Task: estimate the HSE06 hybrid DFT result for a complex of one oxygen vacancy and one added hydrogen atom near the boundary between an amorphous Al2O3 film and bixbyite-phase In2O3(001) (site in bixbyite In2O3, depth 2.4 Å, origin at interface 1) (remark: one site in one model).
Answer: net spin moment (charge state +1) 0.00 μB, length of the H atom's shortest bond, to In (charge state +1) 2.048 Å and intrinsic atomic orbital (IAO) charge of the H atom (charge state +1) -0.24 e

Q: What does harmonic transition-state theory on r²SCAN+rVV10//rev-vdW-DF2 give for Al(CH3)* + H* → Al* + CH4* on the Ru(10-15) surface (remark: the same calculation in rev-vdW-DF2 missed its lab check on barriers)?
A: The log10 of the forward rate constant in s⁻¹ (200 °C, per site at unit coverages) is -2.5, the log10 of the forward rate constant in s⁻¹ (300 °C, per site at unit coverages) is 0.1, the log10 of the forward rate constant in s⁻¹ (400 °C, per site at unit coverages) is 2.0 and the log10 of the backward rate constant in s⁻¹ (300 °C, per site at unit coverages) is 2.2.

Q: What does DFT (PBEsol) give for a junction of two fcc Rh(111) electrodes with 7.1 N atoms per nm² between them (stack order from bottom to top, close-packed directions parallel, twin-related electrodes) (remark: the same calculation in r2SCAN missed its lab check; an idealized interface)?
A: The work of separation (at the weakest cut) is 2.62 J/m².

Q: What does r²SCAN+rVV10 give for the reaction MoO2Cl2 → MoO2Cl* + Cl* at a full inhibitor layer of acetylacetone (enol) (bound by Hacac → C5H7O2* + H*; 2.6 per nm²) on clean C54-TiSi2(001) (1.57 nm² surface unit cell) (remark: not checked against measurements; from a constrained structure, not a true saddle; the inhibitors move aside, over an unknown barrier; the slab has a lower form; the top may be a constrained point on the way into the layer)?
A: The transition-state energy (relative to the separated reactants) is -0.90 eV.

Q: What does rev-vdW-DF2 give for an ordered monolayer of the phosphonic acid C4H11O3P (R-PO(OH)2 → RPO3H* + ½ H2, R = butyl) on clean copper (100) surface (3.94 molecules/nm², 1 per cell) (remark: this kind of calculation missed its lab check; such changes were mostly too negative)?
A: The change in work function on coating is -1.32 eV.

Task: estimate the r²SCAN-D4/SMD//B3LYP-D4 result for the aqueous cleavage of the Si-O bond of Si(CH2NH2)(OH)2-OSiH3 (a cluster model of a low-k film or a silane's monolayer) by water (helped by H3PO4) (3 additional explicit H₂O, etchant at 1 mol L⁻¹, associative reaction path) (remark: this method missed its lab check; the change with temperature is unreliable).
Answer: log10 of the Eyring rate per bond in s⁻¹ (80 °C, 1 mol/L of etchant) 5.4 and log10 of the Eyring rate per bond in s⁻¹ (160 °C, 1 mol/L of etchant) 6.8

Q: What does HSE06 on r²SCAN+rVV10 geometries give for wurtzite Ga0.75Sc0.25N doped with 50% Al on the cation sites (cell relaxed to zero stress, single Al24Sc12Ga12N48 SQS, all units switched together via the layered hexagonal phase)?
A: The calculated band gap (at the transition state) is 3.29 eV.

Q: What does LAK on r²SCAN geometries give for an O atom (bonded to 3 In and 1 Ga; 3.45 Å from the defect) at an O vacancy (charge 0; the missing O was bonded to 2 In and 2 Zn; nearest metals In at 1.8 Å, Zn at 2.0 Å, Zn at 2.1 Å, In at 2.4 Å and Zn at 3.2 Å) in amorphous mixed oxide of indium, gallium and zinc in the atomic proportions 3:1:1 (remark: such values missed their lab check; a learned potential made the glass)?
A: The quadrupole coupling C_Q of ¹⁷O is -1.55 MHz.